Computed values

Formula & System & Method & Remark & Change in electron Schottky barrier height on polarization reversal (P away from minus toward the electrode) [eV] \\
\hline
shorted capacitor of polar (Pca21) Hf0.5Zr0.5O2 (001) on Ti-ended TiN(111) and under Ir(111) & 8 cation planes thick, ordered alloy, rock-salt TiN and fcc Ir strained to fit the film, abrupt single-domain model, polarization counted from cubic fluorite, at the bottom electrode & spin-polarized r2SCAN+rVV10 on geometries relaxed without spin & the same calculation in r2SCAN+rVV10 missed its lab check; the top electrode is strained by up to 6.9%; includes any change in the interface's bonding & 0.70 \\
a shorted capacitor of polar (Pca21) ZrO2 (001) between Ti-ended TiN(111) electrodes & 8 cation planes thick, rock-salt TiN strained to fit the film, abrupt single-domain model, polarization counted from cubic fluorite, with 1/2 O added and 1/2 H added for each outermost cation at its top interface, at the bottom electrode & PBEsol with a finer k-mesh on r2SCAN+rVV10 geometries & the same calculation in r2SCAN+rVV10 missed its lab check; a band edge is near the Fermi level in r2SCAN+rVV10, so carriers may spill into the film; electrons in the film probably pin an interface's barrier; includes any change in the interface's bonding & 0.50 \\
RuAl/Hf₀.₅Zr₀.₅O₂/RuAl capacitor (polar Pca2_1 (001) film, (110) electrodes, short-circuited) & 8 cation planes thick, ordered alloy, CsCl-type RuAl strained to fit the film, abrupt single-domain model, polarization counted from cubic fluorite, with 1 O removed for each outermost cation at its top interface, at the bottom electrode & RPBE on r2SCAN+rVV10 geometries & the same calculation in r2SCAN+rVV10 missed its lab check; a band edge may be pinned at the Fermi level; includes any change in the interface's bonding & -0.35 \\
MFM capacitor at V = 0 (film: Pca21 Hf₀.₅Zr₀.₅O₂ (001), both electrodes: Ru (0001)) & 8 cation monolayers, chemically ordered, hcp Ru epitaxially strained to the ferroelectric, atomically sharp interfaces, monodomain, P referenced to the Fm-3m fluorite phase & LDA on r2SCAN+rVV10 geometries & the same calculation in r2SCAN+rVV10 missed its lab check; the electrode is strained by up to 5.9%; includes any change in the interface's bonding & -0.44 \\